Computed values

Al1 Ni9 Si2 (No. 123) by DFT (r2SCAN) => Bader volume averaged over Ni sites 11.2 Å^3, Bader volume averaged over Al sites 4.9 Å^3, Bader volume averaged over Si sites 10.7 Å^3
C2 N1 S3 Y6 (No. 12) by DFT (r2SCAN) => Bader volume averaged over Y sites 14.2 Å^3, Bader volume averaged over C sites 20.6 Å^3, Bader volume averaged over N sites 18.1 Å^3, Bader volume averaged over S sites 26.0 Å^3
As1 Sc1 Te1 Y1 (No. 160) by r2SCAN+rVV10 => Bader volume averaged over Y sites 17.1 Å^3, Bader volume averaged over Sc sites 11.7 Å^3, Bader volume averaged over As sites 32.1 Å^3, Bader volume averaged over Te sites 38.0 Å^3
Au1 Co2 La5 (No. 140) by DFT (r2SCAN) => Bader volume averaged over La sites 26.2 Å^3, Bader volume averaged over Co sites 23.6 Å^3, Bader volume averaged over Au sites 35.6 Å^3
Cl4 Cr1 Li1 (No. 74) by r2SCAN+U => Bader volume averaged over Li sites 3.5 Å^3, Bader volume averaged over Cr sites 9.2 Å^3, Bader volume averaged over Cl sites 28.9 Å^3
N1 P2 V4 (No. 55) by DFT (r2SCAN) => Bader volume averaged over V sites 9.5 Å^3, Bader volume averaged over P sites 17.4 Å^3, Bader volume averaged over N sites 9.9 Å^3
TlNbOCl4 (C2) by r2SCAN+rVV10 => Bader volume averaged over Tl sites 28.4 Å^3, Bader volume averaged over Nb sites 10.4 Å^3, Bader volume averaged over O sites 14.7 Å^3, Bader volume averaged over Cl sites 28.3 Å^3
Er1 Ni1 Si3 (No. 65) by DFT (r2SCAN) => Bader volume averaged over Er sites 14.8 Å^3, Bader volume averaged over Ni sites 14.6 Å^3, Bader volume averaged over Si sites 16.7 Å^3